DFT results

The reaction O-[C3H9Si]* + LaCp3 → O-La(C5H5)2* + [C3H9Si]C5H5 (LaCp3 = tris(cyclopentadienyl)lanthanum) at a full inhibitor layer of (dimethylamino)trimethylsilane (bound by SiMe3(NMe2) + H* → SiC3H9* + C2H7N; 2.5 per nm²), less one molecule per cell, on amorphous HfO2 film surface with an areal OH density of 6.7/nm² (A = 1.19 nm² per cell) was studied in ωB97M-V//r2SCAN+rVV10 (remark: not checked against measurements; one patch of a glass that a learned potential made), where its ΔE, separated reactants → adsorbed products equals -0.42 eV and its reaction energy from the separated reactants to the separated products equals 0.17 eV.